Calculated properties

[r²SCAN with spin–orbit coupling] Au2B2SeS3 (space group C2), electrons: highest power factor over relaxation time (with a coefficient of at least 100 microvolt per K, 300 K) = 2.1 ×10¹⁰ W/(m K² s)
[r²SCAN with spin–orbit coupling] CsLi(NH₂)₂ (space group P6₂22, no. 180), positive charge carriers (holes) (remark: The holes are so heavy that they may hop rather than move in bands, which the calculation assumes): highest power factor over relaxation time (300 K) = 11 ×10¹⁰ W/(m K² s), highest power factor over relaxation time (600 K) = 10 ×10¹⁰ W/(m K² s), highest power factor over relaxation time (900 K) = 10 ×10¹⁰ W/(m K² s)
[HSE06 with spin–orbit coupling] Ba3MoO6 (space group R-3), electrons: highest power factor over relaxation time (300 K) = 11 ×10¹⁰ W/(m K² s), highest power factor over relaxation time (600 K) = 17 ×10¹⁰ W/(m K² s), highest power factor over relaxation time (900 K) = 18 ×10¹⁰ W/(m K² s)
[HSE06 with spin–orbit coupling] Cu₂HgSnSe₃S (space group Cm, no. 8), electron carriers: highest power factor over relaxation time (300 K) = 0.95 ×10¹⁰ W/(m K² s), highest power factor over relaxation time (600 K) = 3.1 ×10¹⁰ W/(m K² s), highest power factor over relaxation time (900 K) = 8.5 ×10¹⁰ W/(m K² s)
[HSE06 with spin–orbit coupling] Sn₃S₄ (space group C2/m, no. 12), positive charge carriers (holes): highest power factor over relaxation time (300 K) = 9.6 ×10¹⁰ W/(m K² s), highest power factor over relaxation time (600 K) = 24 ×10¹⁰ W/(m K² s), highest power factor over relaxation time (900 K) = 41 ×10¹⁰ W/(m K² s)
[r²SCAN with spin–orbit coupling] DySI (space group Pmmn, no. 59), electron carriers: highest power factor over relaxation time (300 K) = 28 ×10¹⁰ W/(m K² s), highest power factor over relaxation time (600 K) = 60 ×10¹⁰ W/(m K² s), highest power factor over relaxation time (900 K) = 83 ×10¹⁰ W/(m K² s)
[r²SCAN with spin–orbit coupling] Be2GeSiAs4 (space group I-4), holes (remark: The undoped crystal's own electrons and holes change the coefficient by 10 μV/K or more up to 10¹⁸ per cm³ at 900 K, and the second set's often at heavier doping and lower temperature too. Those values hang on the gap, and on giving electrons and holes the same relaxation time. r2SCAN usually makes a gap too narrow. HSE06 gives these bands a gap of 1.15 eV): highest power factor over relaxation time (with a coefficient of at least 100 microvolt per K, 300 K) = 7.5 ×10¹⁰ W/(m K² s), highest power factor over relaxation time (with a coefficient of at least 100 microvolt per K, 600 K) = 30 ×10¹⁰ W/(m K² s)
[r²SCAN with spin–orbit coupling] α-quartz SiO₂ (space group P3₂21, no. 154), positive charge carriers (holes): highest power factor over relaxation time (300 K) = 27 ×10¹⁰ W/(m K² s), highest power factor over relaxation time (600 K) = 31 ×10¹⁰ W/(m K² s), highest power factor over relaxation time (900 K) = 32 ×10¹⁰ W/(m K² s)